Calculations on Ti3NbSi2 (space group Cmmm) with OFR2 yield a density of states within about 0.4 eV of the Fermi level of 0.632 states/eV per atom.

With GGA-PBEsol, we obtain for Li4B4TeSSe6 (space group P1) a volume of 17.6 Å³ per atom.

Calculations on scandium(III) telluride (space group Fddd) with MGGAC yield a computed band gap of 0.41 eV.

With HSE06+D3, we obtain for C8H8N2S2 (space group C2/c) (at p = 3 GPa) a mean electron effective mass of 1.06 electron masses.